Simulation summary

According to HSE06 hybrid DFT, a threefold-coordinated Si atom with one dangling bond and three C neighbours, near the interface between SiO2 and the polar (0001) and (000-1) faces of 4H-SiC (model no. 2) (0.8 Å from the SiO2/4H-SiC(0001) Si-face interface (interface 1), on the 4H-SiC side) (remark: one site in one model) has a net spin moment (charge state 0) of 1 μB, a length of the Si atom's shortest bond, to C (charge state 0) of 1.884 Å, an intrinsic atomic orbital (IAO) charge of the Si atom (charge state 0) of 0.77 e and a largest Hirshfeld spin of one atom, on Si (charge state 0) of 0.56 μB. According to DD-RSH-CAM, Ni_i in alpha-GeSe (remark: a lower state may be missing; less sure for a partly filled d or f shell; a charge may not be stable; this method missed its lab check) has a transition level above valence band (+2/+1) of 1.07 eV, a transition level below conduction band (+2/+1) of 0.22 eV, a transition level above valence band (+1/0) of 1.09 eV and a transition level below conduction band (+1/0) of 0.20 eV. At the r2SCAN meta-GGA level, an In atom (neighbours O at 2.06, 2.10 and 2.16 Å; nearest metal In at 3.28 Å; 2.38 Å from the defect) with the most spin in its sphere at an O vacancy (charge +1; the missing O was bonded to 3 In and 1 Ga; nearest metals Ga at 2.2 Å, In at 2.3 Å, In at 2.4 Å, In at 2.8 Å and In at 3.0 Å) in underdense amorphous InGaZnO4 of density 5.53 g/cm³ (remark: not checked against measurements; a learned potential made the glass; this method's Ga and In couplings were 30 to 70% too small in two measured radicals; the isotropic part lacks core polarization; this form is never the stable one in HSE06) shows an isotropic ¹¹⁵In hyperfine coupling of 5171 MHz, a principal ¹¹⁵In hyperfine value (smallest in size) of 5068 MHz, a principal ¹¹⁵In hyperfine value (middle in size) of 5073 MHz and a principal ¹¹⁵In hyperfine value (largest in size) of 5371 MHz. According to optB88-vdW//r2SCAN+rVV10, an inhibitor layer of benzenethiol (bound by PhSH → C6H5S* + ½ H2) on Cu (111), bare (1.48 nm² supercell) (remark: r2SCAN+rVV10 missed its lab check on layers' densities and losses) has a reaction energy per added molecule (from 0 to 0.7 per nm²) of -1.44 eV, a reaction energy per added molecule (from 0.7 to 1.3 per nm²) of -1.45 eV, a reaction energy per added molecule (from 1.3 to 2 per nm²) of -1.60 eV, a reaction energy per added molecule (from 2 to 2.7 per nm²) of -1.64 eV, a reaction energy per added molecule (from 2.7 to 3.4 per nm²) of -0.99 eV and a reaction energy per added molecule (from 3.4 to 4 per nm²) of -1.25 eV.